Computed values

| Formula | Symmetry | Method | Result |
|---|---|---|---|
| monoclinic Nb7Ge3 | P21/m | r²SCAN | D_calc 8.35 g/cm³; formation energy ΔEcp relative to the most competing phases 10 meV/atom; cohesive energy 6.12 eV/atom; density of states at the Fermi level 0.47 per eV per atom |
| tetragonal ZnFe3La4Si4 | P-42m | r²SCAN | D_calc 5.95 g/cm³; cohesive energy 4.65 eV/atom; density of states at the Fermi level 0.68 per eV per atom |
| rhombohedral Mn4NbZr | R3m | r2SCAN+rVV10 | D_calc 7.22 g/cm³; formation energy ΔEcp relative to the most competing phases 58 meV/atom; cohesive energy 4.50 eV/atom; density of states at the Fermi level 0.68 per eV per atom |
| rhombohedral FeNiSmCaO6 | R3 | r2SCAN+U | D_calc 6.18 g/cm³; formation energy ΔEcp relative to the most competing phases 14 meV/atom; density of states at the Fermi level 0.05 per eV per atom |
| monoclinic ZnHg2Se2Br2 | C2 | r²SCAN | D_calc 6.04 g/cm³; formation energy ΔEcp relative to the most competing phases 48 meV/atom; cohesive energy 2.01 eV/atom |
| rhombohedral Al2Fe3Ag3O3F12 | R32 | r²SCAN | D_calc 4.57 g/cm³; formation energy ΔEcp relative to the most competing phases 63 meV/atom; cohesive energy 4.55 eV/atom |
| BaZnO | I4/mmm | r²SCAN | D_calc 6.27 g/cm³; formation energy ΔEcp relative to the most competing phases 41 meV/atom; cohesive energy 3.94 eV/atom; density of states at the Fermi level 0.09 per eV per atom |
| monoclinic V2NiO5 | C2/c | r2SCAN+U | D_calc 4.18 g/cm³; formation energy ΔEcp relative to the most competing phases 47 meV/atom |
| AgGeF3 | Pnma | r²SCAN | D_calc 4.78 g/cm³; formation energy ΔEcp relative to the most competing phases 27 meV/atom; cohesive energy 3.80 eV/atom |
| trigonal WIn2N4 | P31 | r²SCAN | D_calc 6.83 g/cm³; formation energy ΔEcp relative to the most competing phases 88 meV/atom; cohesive energy 4.73 eV/atom |
| Na5ScHf2S8 | C2/m | HSE06 | D_calc 3.92 g/cm³; formation energy ΔEcp relative to the most competing phases 42 meV/atom |
| orthorhombic SnInSiN3 | Pna21 | r2SCAN+rVV10 | D_calc 5.45 g/cm³; formation energy ΔEcp relative to the most competing phases 57 meV/atom; cohesive energy 4.74 eV/atom |
| trigonal NiMgGe3As4 | P3m1 | r2SCAN+rVV10 | D_calc 5.29 g/cm³; formation energy ΔEcp relative to the most competing phases 191 meV/atom; cohesive energy 3.53 eV/atom; density of states at the Fermi level 0.33 per eV per atom |
| orthorhombic Sc4B | Cmcm | r²SCAN | D_calc 3.06 g/cm³; formation energy ΔEcp relative to the most competing phases 165 meV/atom; cohesive energy 4.57 eV/atom; density of states at the Fermi level 0.51 per eV per atom |
| ZrGaSi2 | P-1 | r²SCAN | D_calc 5.23 g/cm³; formation energy ΔEcp relative to the most competing phases 48 meV/atom; cohesive energy 4.92 eV/atom; density of states at the Fermi level 0.25 per eV per atom |
| BaCrHfO6 | P-1 | r²SCAN | D_calc 6.08 g/cm³; formation energy ΔEcp relative to the most competing phases 63 meV/atom; cohesive energy 6.14 eV/atom |
| Sr3Au2O4 | C2/m | r²SCAN | D_calc 7.43 g/cm³; formation energy ΔEcp relative to the most competing phases 68 meV/atom; cohesive energy 4.66 eV/atom |
| monoclinic AuFe2As | Cm | r2SCAN+rVV10 | D_calc 10.93 g/cm³; formation energy ΔEcp relative to the most competing phases 83 meV/atom; cohesive energy 4.17 eV/atom; density of states at the Fermi level 0.45 per eV per atom |
| cubic Ga3CuO6 | Ia-3 | r²SCAN | D_calc 6.19 g/cm³; formation energy ΔEcp relative to the most competing phases 53 meV/atom; cohesive energy 4.61 eV/atom |
| triclinic ScCuSrF6 | P-1 | r²SCAN | D_calc 4.30 g/cm³; formation energy ΔEcp relative to the most competing phases 87 meV/atom; cohesive energy 5.20 eV/atom; density of states at the Fermi level 0.02 per eV per atom |
| monoclinic SnCr3La | P21/m | r²SCAN | D_calc 6.60 g/cm³; formation energy ΔEcp relative to the most competing phases 68 meV/atom; cohesive energy 3.83 eV/atom; density of states at the Fermi level 0.36 per eV per atom |
| orthorhombic Au2Ti | Immm | r²SCAN | D_calc 14.48 g/cm³; cohesive energy 4.33 eV/atom; density of states at the Fermi level 0.335 per eV per atom |
| monoclinic La2Sr2O5 | C2/m | r²SCAN | D_calc 5.70 g/cm³; formation energy ΔEcp relative to the most competing phases 44 meV/atom; cohesive energy 6.18 eV/atom |
| triclinic MoBeSiO6 | P1 | r²SCAN | D_calc 3.34 g/cm³; formation energy ΔEcp relative to the most competing phases 104 meV/atom; cohesive energy 5.95 eV/atom |